At the PBEsol level, Lu4SnC2Sb (space group P-6m2, No. 187) (on the lattice of Sc4SnC2Sb) (remark: without LO-TO splitting) shows a highest phonon wavenumber at q = 0 (without LO–TO splitting) of 572 cm-1.

According to r2SCAN, MoC (space group Cmcm) (at 12 GPa) (remark: without LO-TO splitting) has a highest phonon wavenumber at q = 0 (without LO–TO splitting) of 565 cm-1.

According to PET-OMat-S (machine-learned potential), CrW2 (space group C2/m, No. 12) (on the lattice of VW2) (remark: without LO-TO splitting) has a highest phonon wavenumber at q = 0 (without LO–TO splitting) of 252 cm-1.

According to r2SCAN, Cu2HgSnS4 (space group I-42m, No. 121) (-2.4% uniaxial strain along [100], other dimensions held) (remark: without LO-TO splitting) has a highest phonon wavenumber at q = 0 (without LO–TO splitting) of 355 cm-1.

According to LDA, MgNiCuZn (space group F-43m, No. 216) (at 5 GPa) (remark: without LO-TO splitting) has a highest phonon wavenumber at q = 0 (without LO–TO splitting) of 347 cm-1.

According to SevenNet-l3i5 (machine-learned potential), Cd2Hg2SeS2Te (space group Pm, No. 6) (+1% uniaxial strain along [010]) (remark: without LO-TO splitting) has a highest phonon wavenumber at q = 0 (without LO–TO splitting) of 240 cm-1.

At the PET-OMat-S (machine-learned potential) level, Ti2RhSi2 (space group P4/mbm, No. 127) (remark: without LO-TO splitting) shows a highest phonon wavenumber at q = 0 (without LO–TO splitting) of 458 cm-1.

According to SevenNet-0 (machine-learned potential), CaTi2Pt3 (space group P4/mmm, No. 123) (remark: doubtful: it relaxed to a cell whose proportions differ from the given one's by over 8%; without LO-TO splitting) has a highest phonon wavenumber at q = 0 (without LO–TO splitting) of 202 cm-1.